Mg2Cd3SeTe4 (R3m)
functional: PBEsol
lowest Γ-point phonon frequency excluding acoustic modes (imaginary reported as negative): 21.02 cm-1

Ti4AlSiC2 (P-6m2, hexagonal)
functional: PBEsol
lowest Γ-point phonon frequency excluding acoustic modes (imaginary reported as negative): 109.8 cm-1
phonon-limited basal-plane resistivity at 300 K: 15.82 uOhm cm
phonon resistivity ρph parallel to c at T = 300 K: 27.03 uOhm cm
electron-phonon mass enhancement parameter λ: 0.222
electronic mean free path at T = 300 K: 10.17 nm